Calculated properties

alpha-Al2O3 (space group R-3c), La on Al's site next to Y on Al's site, charge +2, spin 1, about C1 symmetry, nucleus: O with 3 Al at 1.88 to 1.97 Å, 1 O at 2.14 Å and 1 Y at 2.52 Å, 7.27 Å from the atom with the most spin | PBEsol on HSE06 geometries | ¹⁷O isotropic hyperfine coupling constant: -17.9 MHz | anisotropic ¹⁷O hyperfine coupling constant b (A∥ = a + 2b): -32.1 MHz | ¹⁷O NQCC: -5.53 MHz | net unpaired spin inside the atomic Voronoi polyhedron: 0.406 electrons
MgO (space group Fm-3m), Li on Mg's site next to a vacancy of Mg, charge -1, spin 1, about C2v symmetry, nucleus: O with 6 Mg at 2.08 to 2.14 Å, 2.93 Å from the atom with the most spin, mean of 4 alike | HSE06 | ¹⁷O isotropic hyperfine coupling constant: -0.95 MHz | anisotropic ¹⁷O hyperfine coupling constant b (A∥ = a + 2b): -2.07 MHz | ¹⁷O NQCC: -0.57 MHz | asymmetry parameter of the electric-field-gradient (EFG) tensor: 0.68 | net unpaired spin inside the atomic Voronoi polyhedron: 0.021 electrons | N_p↑ − N_p↓ in the atom's PAW sphere: 0.020 electrons
polar orthorhombic HfO2 (space group Pca21, no. 29), complex of a vacant oxygen site and magnesium incorporated on the hafnium sublattice, charge -1, spin 1/2, on the O site with 3 Hf at a mean 2.10 Å, about C1 symmetry, nucleus: O with 3 Hf at 2.06 to 2.15 Å and 1 Mg at 2.47 Å, 4.18 Å from the atom with the most spin | HSE06 (remark: the electron may be partly the host's own) | ¹⁷O isotropic hyperfine coupling constant: -14.9 MHz | anisotropic ¹⁷O hyperfine coupling constant b (A∥ = a + 2b): -1.72 MHz | ¹⁷O NQCC: -1.22 MHz | asymmetry parameter of the electric-field-gradient (EFG) tensor: 0.66 | net unpaired spin inside the atomic Voronoi polyhedron: 0.026 electrons | PAW-sphere s spin population of the atom: 0.002 electrons
monoclinic Ga2O3, complex of iron incorporated on the gallium sublattice and aluminum incorporated on the gallium sublattice, charge +1, spin 2, on the Ga site with 6 O at a mean 2.00 Å and the Ga site with 6 O at a mean 2.00 Å, about C1 symmetry, nucleus: O with 2 Ga at 1.84 to 1.94 Å and 1 Fe at 1.97 Å, 1.97 Å from the atom with the most spin | HSE06 (remark: the ground state is unsure) | ¹⁷O isotropic hyperfine coupling constant: -20.4 MHz | anisotropic ¹⁷O hyperfine coupling constant b (A∥ = a + 2b): -4.32 MHz | ¹⁷O NQCC: 4.62 MHz | asymmetry parameter of the electric-field-gradient (EFG) tensor: 0.46 | net unpaired spin inside the atomic Voronoi polyhedron: 0.181 electrons | PAW-sphere s spin population of the atom: 0.010 electrons